Calculated properties

When Na2PoO4 in Pbcn is calculated with HSE06, the calculated minimum direct band gap is 2.30 eV.